Computed values

Compound; Symmetry; Case; Method; Computed direct gap Eg,dir [eV]
ScAgCr2O8; I-4m2, No. 119; pressure: 5 GPa; HSE06; 1.806